Compound, System, Method, Remark, Harmonic wavenumber (intensity-weighted mean) [cm-1]
otherwise hydrogen-terminated Si(110) surface, "band of the bend of SiH bonded to three Si (mixed with the bend of H bonded to Ge and Si; 2 modes per cell) at the reacting site after the step GeH3* → GeH* + H2(g) (at two bonded surface atoms (Si-GeH3 and Si-H)), 1.3 nm² per periodic cell", DFT-PBEsol, the product may have lower forms, 580